Calculated properties

Within r²SCAN+D3(BJ), Al$_6$Se$_5$S in Cm (remark: doubtful) is found to have an electron effective mass of 0.47 m₀.
Within PBEsol, Sc$_2$RuLi in Fm$\bar{3}$m is found to have a mean density of states in a window of roughly ±0.2 eV centred on E$_F$ of 0.685 states/eV per atom and a Fermi velocity averaged over the Fermi surface of 4.021 10⁵ m/s.
Within r2SCAN, PbSiGe$_2$ in Cm (P1 ordered phase, 50% dissimilar pairs) is found to have an atomic volume of 26.2 Å3/atom.
Within PBEsol, Ga4Al4P3As5 in Pm (-1.6% uniaxial strain along [010]) is found to have an a of 6.857 angstrom, a lattice constant b of 3.878 angstrom, a c lattice constant of 12.99 angstrom, a density of 4.107 g/cm^3, a mean nearest-neighbour distance of 2.390 angstrom and a shortest bond length from P to its first coordination sphere of 2.364 angstrom.
Within PBEsol, SrCaNi5Zn5 in Cmm2 (+3% uniaxial strain along [100]) is found to have a mean density of states in a window of roughly ±0.4 eV centred on E$_F$ of 0.602 states/eV per atom.
CdMg$_3$ in Pm$\bar{3}$m (uniaxial [001] strain of +2.4%, laterally clamped) was studied in CHGNet 0.3.0 (machine-learned potential), where its lowest zone-center optical phonon frequency (negative if imaginary) equals 66.78 cm⁻¹.
Within rigid-ion Morse (force field), Sn$_5$CaBa$_4$O$_{15}$ in P4/mmm is found to have a lowest zone-center optical phonon frequency (negative if imaginary) of -51.96 cm⁻¹.
MgCaS$_2$ in P4/mmm (constrained to the SrMgS$_2$ lattice) was studied in PBEsol, where its calculated direct gap E$_g$,dir equals 1.794 eV.
Within PBE, VTaO$_5$ in Pm is found to have a calculated direct gap E$_g$,dir of 1.407 eV.
Within PW91, Zn2AsF in R3m (at 10 GPa) is found to have a calculated direct gap E$_g$,dir of 0.515 eV.
LiBiO3 in R-3c (at 2.5 GPa) was studied in PBEsol, where its calculated energy band gap equals 0.78 eV. In the lab, LiBiO3 (Pccn) at ambient pressure shows a band gap of 1.63 eV.
Within PBE, a 2D form of Sb$_2$S$_3$ (uniaxial Δa/a$_0$ = +1.6% at fixed transverse dimensions, with a the shortest lattice vector) is found to have a mean nearest-neighbour distance of 2.721 angstrom, a geometric thickness (center to center of the outermost atoms) of 6.461 angstrom, a shortest bond length from S to its first coordination sphere of 2.673 angstrom and a maximum first-shell S–neighbour separation r$_{max}$ of 2.916 angstrom.
α-quartz GeO$_2$ was studied in PBEsol, where its ΔE (vs. P3121 phase) equals 0.00 meV per atom.
Within r2SCAN, Al$_2$GaSb$_3$ in Imm2 (remark: without LO-TO splitting) is found to have a highest Γ-point phonon frequency of 316 cm⁻¹.
NbZrN$_2$ in P$\bar{6}$m2 (+1% (0001) biaxial strain, out-of-plane dimension fixed) was studied in MACE-MPA-0 (machine-learned potential), where its strain energy E$_s$ equals 4.940 meV per atom and its average in-plane stress (tensile positive) equals 6.796 GPa.
GeTi3O8 in P312 (-1.5% uniaxial strain along [0001]) was studied in HSE06, where its calculated direct gap E$_g$,dir equals 5.192 eV.
Within PBEsol, SnFe$_4$Hf$_2$C in P4/mmm (constrained to the Ti$_2$Fe$_4$SnC lattice) is found to have a mean nearest-neighbour distance of 2.426 angstrom and a mean first-shell distance ⟨R⟩ for the Hf site of 2.564 angstrom.
Hg3Cd3STe5 in Pmmm (at 6 GPa) was studied in PBE, where its mean density of states in a window of roughly ±0.4 eV centred on E$_F$ equals 0.343 states/eV per atom.
Cr2OSeBr2 in Pmm2 was studied in rev-vdW-DF2, where its largest local spin magnetic moment μ$_{spin}$ equals 3.072 Bohr magnetons.
Within PET-MAD-S 1.6 (machine-learned potential), GaIn$_2$As$_3$ in I$\bar{4}$m2 is found to have a bulk elastic modulus of 57 GPa.
Within r2SCAN, Zr$_2$Pb$_2$Se$_3$Te$_3$ in Amm2 (remark: doubtful: it includes the strain energy of another functional's geometry) is found to have a formation enthalpy of -0.85 eV/atom.
HfGeO$_4$ in I$\bar{4}$m2 was studied in LDA, where its second-order elastic constant C$_{13}$ equals 150.6 GPa, its second-order elastic constant C$_{33}$ equals 278.0 GPa, its second-order elastic constant C$_{44}$ equals 44.14 GPa, its Poisson's ratio ν$_H$ in the Hill approximation equals 0.360, its longitudinal sound speed in the polycrystalline material equals 6.241 km s⁻¹ and its transverse wave speed c$_T$ in a polycrystalline solid equals 2.917 km s⁻¹.
Sn$_2$PbBaO$_6$ in Pmm2 was studied in SevenNet-l3i5 (machine-learned potential) (remark: without LO-TO splitting), where its highest Γ-point phonon frequency equals 633 cm⁻¹.
W$_4$Gd$_9$Sb in P6$_3$/mmc was studied in PBE+U, where its atomic volume equals 27.3 Å3/atom.